{"formula": "formation of Ir(CH2CHCH2)2* and CH2CHCH2* from Ir(CH2CHCH2)3* on iridium (111) precovered with CH3C at an areal density of 3.7 × 10¹⁴ cm⁻²", "case": "cell cross-section 1.61 nm^2", "xc": "optB88-vdW//rev-vdW-DF2", "remark": "the same calculation in rev-vdW-DF2 missed its lab check on clean surfaces' barriers", "activation barrier relative to the adsorbed reactant [eV]": 1.15, "reverse activation barrier from the separately adsorbed products [eV]": 3.75, "transition-state level on the energy profile, with the gas-phase reactant as zero [eV]": 0.25}
{"formula": "Ru", "sg": "P63/mmc", "case": "adsorbed atomic S on the (0001) surface, unreconstructed, with the A step (close-packed, with a square microfacet), on the vicinal (01-19) surface with terraces 10.5 Å wide on average, between A and B steps in turn, one S per 8.1 Å of step, with S at the step, bonded to 2 Ru of the step's foot, 2 Ru of the step's edge and 1 Ru of the terrace", "xc": "PBEsol", "vertical position with respect to the bulk-terminated step edge (positive upward) [Å]": -0.24, "Δx from the unrelaxed step edge (+x towards the lower terrace) [Å]": 1.93, "minimum S-Ru distance [Å]": 2.36}
{"formula": "free-standing (100) slab of tetragonal (P42/nmc) Hf0.5Zr0.5O2 with 8 cation layers", "case": "indices based on a 3.6 × 3.6 × 5.2 Å unit cell, alternating Hf/Zr layers, 1 substitution(s) of 2 F for one O per 37 Å² on each side", "xc": "LDA on r²SCAN+rVV10 geometries", "remark": "not checked against measurements; the bare film is only metastable; it may have no barrier to the lower form; only metastable", "ΔE per O → 2 F exchange vs. the bare slab (HF in, H2O out, negative if favorable) [eV]": -3.288}
{"formula": "formation of Al(N(CH3)2)Cl* and N(CH3)2* from Al(N(CH3)2)2Cl* on the NiAl(100) slab terminated by Al atoms", "xc": "harmonic transition-state theory on rev-vdW-DF2", "remark": "this method missed its lab check on barriers", "log10 kf(200 °C) in s⁻¹": 5.2, "log10 kf(300 °C) in s⁻¹": 6.7, "log10 kf(400 °C) in s⁻¹": 7.8, "log10 of the reverse rate coefficient in s⁻¹ per surface site at 300 °C, for unit coverages of the reacting species": 6.1, "log10 of the fraction of gas-phase collisions with the surface that lead to reaction at 300 °C": 0.0}
{"formula": "a-InGaZnO4 model prepared by cooling at 3 K/ps", "case": "H atom (neighbours In at 1.78 Å (which has 4 O); nearest O at 2.49 and 2.50 Å) at interstitial H (charge -1; as H on metal; nearest metals In at 1.8 Å, Zn at 2.5 Å, Ga at 2.9 Å, In at 3.1 Å and Ga at 3.1 Å)", "xc": "HSE06 on r²SCAN geometries", "remark": "such values missed their lab check, which had only other elements; a learned potential made the glass; usually not the lowest form at this charge; includes a lasting rearrangement of the glass", "NQCC C_Q for ²H [MHz]": 0.055, "quadrupolar asymmetry": 0.08}
{"formula": "rutile TiO2", "sg": "P42/mnm", "case": "Al on Ti's site next to F on O's site, charge -1, spin 1/2, about C1 symmetry, nucleus: Ti with 6 O at 1.98 to 2.04 Å, with the most spin", "xc": "PBEsol on HSE06 geometries", "site spin magnetisation (Voronoi-cell integration) [electrons]": 0.378}
{"formula": "MgAl2O4 spinel", "sg": "Fd-3m", "case": "Bi on Al's site, with the pure elements as reservoirs", "xc": "HSE06", "remark": "not checked against measurements", "ΔHf (EF = E_VBM + Eg/2) [eV]": 8.43, "favored charge state for the Fermi level at the gap center [e]": 0.00, "defect formation energy of the +2 charge state for EF at the valence band edge [eV]": 3.30, "defect formation energy of the +1 charge state for EF at the valence band edge [eV]": 5.78, "defect formation energy of the 0 charge state for EF at the valence band edge [eV]": 8.43, "defect formation energy of the -2 charge state for EF at the valence band edge [eV]": 20.80}
{"formula": "Si(100)-(2×1), with one OH and one H on each dimer, and every OH on the same side of the row", "case": "O atom (in C3HCoNO4; bonded to C; accepting an H bond from O; one of 3 alike) of reacted Co(CO)3(NO) (turned into C3HCoNO4 (with H from the slab, on Si)), coverage 0.85 per nm²", "xc": "r²SCAN on r²SCAN+rVV10 geometries", "remark": "the surface is metastable, as it has a lower form; other products may be lower", "atoms-in-molecules (AIM) charge on O in the ground state [e]": -1.18, "net Bader charge of the core-ionized oxygen atom, core-hole charge included [e]": -0.70, "Bader electron gain ΔN of the adsorbate in response to core ionization (overestimates the transferred charge)": 0.34, "initial-state ΔBE(O 1s) range across like atoms (max − min) [eV]": 0.19}
{"formula": "Sb on Si's site with added H near the interface of nitrided SiO2 on the polar faces of 4H-SiC", "case": "d = 3.1 Å into 4H-SiC, interface 1, 4H-SiC (0001) (Si face)/nitrided SiO2", "xc": "r2SCAN", "remark": "one site in one model; its depth differs with its charge; the same calculation in HSE06 missed its lab check", "Fermi level above the 4H-SiC VBM at which charge states +2 and 0 have equal formation energy [eV]": 0.65}
{"formula": "hexagonal La2O3", "case": "substitutional Y impurity at the La site complexed with a substitutional Si impurity at the La site (Y_La–Si_La), charge 0, spin 1/2, about Cs symmetry, nucleus: La with 7 O at 2.37 to 2.75 Å, 7.0 Å from the atom with the most spin", "xc": "HSE06", "remark": "this charge is never the stable one", "site spin magnetisation (Voronoi-cell integration) [electrons]": 0.003, "d contribution to the site's PAW-sphere spin magnetisation [electrons]": 0.002, "f-orbital spin population in the atom's PAW sphere [electrons]": 0.001}
{"formula": "V_O near the SiO2/Si(001) interface, model 3", "case": "2.0 Å into the amorphous SiO2 from interface 1, total charge +1, reaction: among the atoms of Si-H-Si, a step that breaks Si-H and forms Si-Si and O-H", "xc": "HISS + transition-state theory with a kT/h prefactor", "remark": "one path at one site in one model; a more direct path may be much lower; the products have a lower arrangement; not checked against measurements", "log10 k_−1 (k_−1 in s⁻¹, reverse step, ZPE-corrected) at 125 °C": -9.1, "log10 k_−1 (k_−1 in s⁻¹, reverse step, ZPE-corrected) at 400 °C": 0.1}
{"formula": "ZB GaAs", "case": "substitutional Si impurity at the Ga site complexed with a substitutional N impurity at the As site (Si_Ga–N_As), charge 0, spin 1/2, about Cs symmetry, nucleus: Ga with 1 N at 2.14 Å and 3 As at 2.49 to 2.52 Å, 3.3 Å from the atom with the most spin", "xc": "HSE06", "remark": "this charge is never the stable one; probably depends on the cell's size", "site spin magnetisation (Voronoi-cell integration) [electrons]": 0.040, "l = 0 projected spin population in the atom's PAW sphere [electrons]": 0.010, "PAW-sphere p spin population of the atom [electrons]": 0.014, "d contribution to the site's PAW-sphere spin magnetisation [electrons]": 0.001}